Simulation summary

| Formula | Space group | Method | Static d for like polarisations in the best direction [pm/V] | Powder's static d [pm/V] |
|---|---|---|---|---|
| RbGeSbO5 | Pna21 | r²SCAN, static, by perturbation theory | 0.24 | 0.14 |
| rhombohedral ZrPb2GeO6 | R3m | r²SCAN, static, by perturbation theory | 2.09 | 1.61 |
| rhombohedral ScSbB2O6 | R-3 | the static χ⁽²⁾, static, by perturbation theory | 0.00 | 0.00 |
| rhombohedral NbZrPbAgO6 | R3 | r²SCAN, static, by perturbation theory | 11.19 | 6.84 |
| SrErAl3SiO3N4 | P63mc | r²SCAN, static, by perturbation theory | 2.63 | 2.40 |